DFT results

DFT-LDA gives ordered Cd0.25Zn0.75Se0.25Te0.75 in R3m (remark: doubtful: it includes the strain energy of another functional's geometry) a formation enthalpy of -0.41 eV/atom.
HSE06 hybrid DFT predicts that CuSbS in Pmn21 has a formation enthalpy of -0.11 eV/atom.
MACE-MPA-0 (machine-learned potential) gives ordered Cs0.5K0.5H in R3m a formation enthalpy of -0.21 eV/atom.
r2SCAN+D3(BJ) gives CsH2I in Pmmn a formation enthalpy of -0.98 eV/atom.
MS1 gives LaCuS2 in P-421m a formation enthalpy of -1.41 eV/atom.
r2SCAN+D4 predicts that Li3SbS4 in I-42m has a formation enthalpy of -1.05 eV/atom.
PET-MAD-S 1.6 (machine-learned potential) predicts that ordered TlCl0.4Br0.6 in C2/m has a formation enthalpy of -1.13 eV/atom.
r2SCAN meta-GGA gives Sr3Co2O6 in I4/mmm a formation enthalpy of -2.23 eV/atom.
MS1 gives W2NbB2 in P4/mbm a formation enthalpy of -0.29 eV/atom.
HSE06 hybrid DFT gives InSn in Pm-3m (remark: doubtful: it includes the strain energy of another functional's geometry) a formation enthalpy of 0.10 eV/atom.
DFT (PBEsol) predicts that YNi3Zn2 in Cmmm has a formation enthalpy of -0.41 eV/atom.
DFT (PBEsol) gives InTa3B8 in P6/mmm a formation enthalpy of -0.45 eV/atom.
DFT (PBEsol) gives Sr2ScNbO6 in C2/m a formation enthalpy of -3.26 eV/atom.
SevenNet-l3i5 (machine-learned potential) predicts that NiMoP2 in P63/mmc has a formation enthalpy of -0.61 eV/atom.
DFT (PBEsol) gives VNbCSn in P-3m1 a formation enthalpy of -0.48 eV/atom.
SevenNet-l3i5 (machine-learned potential) predicts that ordered Rb0.5K0.5TlAg2Te2 in C2/m has a formation enthalpy of -0.45 eV/atom.